First-principles data

When CH3CHFCH3⁺(g) → CH3CHFCH2⁺(g, rearranged) + H(g) (parent molecule: 2-fluoropropane) is calculated with ωB97M-V//ωB97X-D3(BJ) (remark: not checked against measurements), the dissociation energy at 0 K is 0.32 eV.

We ran ωB97M-V//ωB97X-D3(BJ) on BCl2(PH3)⁺ → BCl2⁺ + PH3 (gas phase) (remark: not checked against measurements) and found that its dissociation energy at 0 K is 1.95 eV.